Simulation summary

Crystal  Space group  Case  Theory  Remark  Result
near-interface C_O in a-SiO2/a-InGaZnO4 (model 2)  -  a-InGaZnO4 side of interface 1, d = 6.6 Å  TASK  one site in one model; shallow levels aren't counted; includes a wider rearrangement of the stack  thermodynamically stable charge state with E_F at the valence band maximum of amorphous InGaZnO4 6 e
clean Ir(111) surface  -  band of the symmetric Mo-O stretch of O bonded to Ir and Mo (one mode per cell) at the reacting site after the step MoO2Cl2 → MoO2Cl* + Cl*, A_cell = 1.0 nm²  r2SCAN+rVV10  not checked against measurements; the product may have lower forms  infrared band strength per cell for out-of-plane polarisation 1.0 km/mol
chlorine incorporated in place of oxygen in an amorphous Ga-Zn-O network (Ga-to-Zn ratio of 1 to 1)  -  mean value over the sites  HISS  a learned potential made the glass; not checked against measurements; some of its traps are shallow in r2SCAN, and may ionise in a larger cell  (-/+) thermodynamic transition level below the conduction band edge 0.23 eV
Zn-substituted polar orthorhombic ZrO2 with Zn on 3.12% of cation sites and 1.56% of the O sites vacant to compensate it  -  epitaxially strained to the (001) plane of the polar phase at -2% biaxial strain, in its own lowest-energy orientation, single Zr31ZnO63 SQS  HSE06 on r2SCAN+rVV10 geometries  not checked against measurements  top of the occupied states relative to that of the polar orthorhombic Pca2_1 film, anion-aligned -0.02 eV; conduction-band offset relative to the polar Pca21 film (anion-aligned) -0.04 eV
H diffusion along the Σ3 (111)[1-10] symmetric tilt grain boundary in bcc W  -  -  RPBE  the same calculation in r2SCAN missed its lab check  segregation energy, E_seg, with respect to the most stable bulk site in W (negative for attraction) -1.11 eV
single tungsten adatom on Cu(100) whose surface layer is a quarter Pd  -  -  r2SCAN+rVV10  this method missed its lab check on metal adatoms; functionals disagree on its spin; the added element's arrangement is assumed  energy of adsorption from the free atom (negative for stable adsorption) -3.645 eV
wurtzite ZnO  -  substitutional Te impurity at the O site, charge +1, spin 1/2, about C1 symmetry, nucleus: O with 4 Zn at 1.95 to 1.99 Å, 3.42 Å from the atom with the most spin  HSE06 hybrid DFT  -  N_p↑ − N_p↓ in the atom's PAW sphere 0.030 electrons
bare zinc-blende ZnS(110)  -  C atom (bonded to H and 2 C; one of 3 alike) of intact adsorbed pyridine, surface concentration Γ = 0.82 nm⁻²  r2SCAN ΔSCF on r2SCAN+rVV10 geometries  not checked against measurements  initial-state part of the C 1s shift (relative to C bonded to H and 2 C in gaseous pyridine, a mean over 3 such atoms) 1.32 eV
gaseous MoCl4(thf)2  -  name: tetrachlorobis(tetrahydrofuran)molybdenum  binary-encounter-Bethe (BEB) theory on G0W0 levels//ωB97X-D3(BJ)  not checked against measurements  total electron-impact ionization cross section Q_ion(50 eV) 44.3 Å²; total electron-impact ionization cross section Q_ion(70 eV) 46.4 Å²; total electron-impact ionization cross section Q_ion(100 eV) 44.8 Å²; total electron-impact ionization cross section Q_ion(200 eV) 35.2 Å²; total electron-impact ionization cross section Q_ion(500 eV) 20.5 Å²; total electron-impact ionization cross section Q_ion(1000 eV) 12.3 Å²
H interstitial close to the Si(111)/SiO2 interface  -  5.2 Å inside a-SiO2 from interface 1, H coordination number 1 (q = +1) and 1 (q = -1)  r2SCAN meta-GGA  one site in one model; its rebonding leaves an atom further out short of a bond; the defect moves or rebonds away from this site; the same calculation in HSE06 missed its lab check  effective correlation energy U_eff at charge state 0 0.75 eV
monolayer PtS2 supported by a polar CuBiP2S6 monolayer  -  √3×√3-on-1×1 heterostructure, rotation angle θ = 30°, misfit strain in the polar layer, which is polarized toward the PtS2 on its Cu-containing side  HSE06 on r2SCAN+rVV10 geometries  not checked against measurements  theoretical energy band gap 2.00 eV
Ga-Zn-O in the amorphous phase (Ga:Zn at. ratio 2:1)  -  nearest metal to an H on metal at an O vacancy holding one H (charge +1)  HSE06 ΔSCF on r2SCAN geometries  not checked against measurements; a learned potential made the glass; some sites include a lasting rearrangement of the glass  1-sigma scatter of the Ga 2p core-electron binding energy shift (ΔCEBE) across 23 sites where the atom concerned is gallium 0.37 eV
bare β-Si3N4 (10-10) surface  -  Cl atom (bonded to Hf; one of 2 alike) of intact adsorbed HfCl4, surface concentration Γ = 0.76 nm⁻²  PBEsol ΔSCF on r2SCAN+rVV10 geometries  not checked against measurements; partly dissociated, with a bond stretched by over 18%; at best metastable, as a reacted form is lower  Cl 2p3/2 binding energy shift relative to Cl bonded to Hf in gas-phase HfCl4 -1.03 eV
atomic Zn adsorbed on Mo(110) precovered with 14.3 Zn per nm²  -  1.75 nm² cell  RPBE//rev-vdW-DF2  the same calculation in rev-vdW-DF2 missed its lab check on clean surfaces  adsorption energy E_ads (negative = bound) -0.29 eV
amorphous Ga-Zn oxide (Ga:Zn = 1:2)  -  O atom (bonded to 1 Ga and 3 Zn; 2.75 Å from the defect) at an O vacancy (charge +2; the missing O was bonded to 4 Zn; nearest metals Zn at 2.4 Å, Zn at 2.5 Å, Zn at 2.7 Å, Zn at 2.8 Å and Zn at 3.2 Å)  r2SCAN meta-GGA  such values missed their lab check; a learned potential made the glass  ¹⁷O C_Q 2.45 MHz; EFG asymmetry parameter η 0.77
A-type La2O3  -  substitutional Ti impurity at the La site, spin-polarized, total moment 0 μB at charge state -1 and 1 μB at charge state -2  DD-r2SCAN  the spin is unsure; a lower electronic state was found; such values missed their lab check  Franck–Condon relaxation energy in charge state -1 after a vertical transition from charge state -2 1.06 eV; Huang–Rhys factor S for relaxation in charge state -1 from the geometry of charge state -2 28; effective phonon energy ħΩ in charge state -1, along the -1/-2 configuration coordinate 32 meV; Franck–Condon relaxation energy in charge state -2 after a vertical transition from charge state -1 1.01 eV; Huang–Rhys factor S for relaxation in charge state -2 from the geometry of charge state -1 32; effective phonon energy ħΩ in charge state -2, along the -1/-2 configuration coordinate 26 meV
α-cristobalite SiO2(101) with 4.9 single silanols per nm²  -  band of the O-H stretch of hydrogen-bonded OH2 bonded to La (one mode per cell) at the reacting site after the step La-O-H* + Hf(NMe2)4 → La-O-Hf(NMe2)3* + HNMe2 (earlier: LaCp3 binds at O-H and loses Cp as CpH, then H2O replaces the grafted group's Cp with OH, releasing CpH (twice)), 1.6 nm² cell  r2SCAN+rVV10  such values missed their lab check in r2SCAN+rVV10; other bonds also changed, which the equation doesn't show; the product may have lower forms  harmonic normal-mode frequency 3189 cm⁻¹; vibrational wavenumber in the harmonic approximation with hydrogen exchanged for deuterium 2320 cm⁻¹
ordered Hf0.5Zr0.5O2  No. 7  substitutional Sr impurity at the Hf site adjacent to a substitutional Ti impurity at the Hf site, polar orthorhombic phase, Hf and Zr in alternate (001) planes, charge -1, spin 1/2, about C1 symmetry, nucleus: Zr with 7 O at 2.02 to 2.40 Å, 2.1 Å from the atom with the most spin  HSE06 hybrid DFT  this charge is never the stable one  quadrupolar coupling constant of ⁹¹Zr 27.6 MHz; EFG asymmetry parameter η 0.39; atomic spin population (Voronoi partitioning) -0.013 electrons; s-projected spin magnetization within the atom's PAW sphere -0.002 electrons; N_p↑ − N_p↓ in the atom's PAW sphere -0.001 electrons; N_d↑ − N_d↓ in the atom's PAW sphere -0.010 electrons
NH2 adsorbed on Ru(0001) already carrying 6.9 CH3 adsorbates per square nanometre  -  lateral cell area: 1.02 nm²  rev-vdW-DF2  -  adsorbate net charge from Bader charge analysis -0.35 e; ΔWF on adsorption -0.06 eV; maximum harmonic vibrational wavenumber of the adsorbate 3404 cm⁻¹
monoclinic HfO2  -  substitutional C impurity at the O site adjacent to a substitutional Si impurity at the Hf site, 4-fold Hf-coordinated O site, mean distance 2.20 Å, total magnetic moment 0 μB for q = 0 and 1 μB for q = -1  HSE06 + one-dimensional multiphonon theory  it has rearranged away from the named sites; one charge is never the lowest (negative U); a lower electronic state was found; one vibration describes it poorly; the host also self-traps holes; other routes probably dominate; such values missed their lab check badly, and real capture can be far faster  hole capture cross-section σ_p at 300 K via direct multiphonon emission, defect charge q = -1 before capture 1.7e-19 cm²; hole capture cross-section σ_p at 150 K via direct multiphonon emission, defect charge q = -1 before capture 8.4e-20 cm²; hole capture cross-section σ_p at 450 K via direct multiphonon emission, defect charge q = -1 before capture 5.7e-19 cm²; hole capture coefficient C_p at 300 K by direct multiphonon capture, initial charge state -1 1.2e-12 cm³/s; E_a of the hole-capture cross-section σ_p(T) around 300 K (initial charge state q = -1) 0.06 eV
the reaction SiHCl3* → SiHCl2* + Cl* on Si-terminated PtSi(011) (axes b < a < c) precovered with 5.1 F per nm²  -  1.58 nm² cell  optB88-vdW//rev-vdW-DF2  the same calculation in rev-vdW-DF2 missed its lab check on clean surfaces' barriers; the clean surface's value is doubtful  E_TS(covered) − E_TS(clean), both relative to the gas phase 1.26 eV
shorted capacitor of tetragonal (P42/nmc) HfO2 (100) between RuAl(110) electrodes  -  8 cation planes thick, clamped to the polar phase's lattice, pseudocubic indices, fourfold axis in the plane along the polar phase's long axis, CsCl-type RuAl strained to fit the film, abrupt single-domain model  r2SCAN+rVV10  not checked against measurements; the film's middle turned polar  P_z(mid-film structure) − P_z(cubic fluorite) at zero field 1.2 μC cm⁻²; displacement field D in the middle of the film 1.7 μC cm⁻²; out-of-plane strain at the film centre with respect to bulk constrained to the same in-plane lattice -0.2 %
In-Ga-Zn oxide (amorphous, 2:1:3 metal atomic ratio)  -  O atom (bonded to 1 Ga and 2 Zn; 2.60 Å from the defect) at interstitial H (charge +1; as a hydroxyl; nearest metals In at 2.5 Å, In at 2.7 Å, In at 2.8 Å, Zn at 2.9 Å and Zn at 3.1 Å)  HSE06 on r2SCAN geometries  such values missed their lab check; a learned potential made the glass  ¹⁷O C_Q 4.38 MHz
m-ZrO2  -  substitutional C impurity at the O site adjacent to a substitutional Ge impurity at the Zr site, charge +1, spin 1/2, on the O site with 4 Zr at a mean 2.21 Å, about C1 symmetry, nucleus: Zr with 7 O at 2.01 to 2.43 Å, 3.39 Å from the atom with the most spin  HSE06 hybrid DFT  this charge is never the stable one  quadrupolar coupling constant of ⁹¹Zr -39.8 MHz; EFG asymmetry parameter η 0.27; atomic spin population (Voronoi partitioning) 0.007 electrons; s-projected spin magnetization within the atom's PAW sphere 0.001 electrons; N_p↑ − N_p↓ in the atom's PAW sphere 0.001 electrons; N_d↑ − N_d↓ in the atom's PAW sphere 0.004 electrons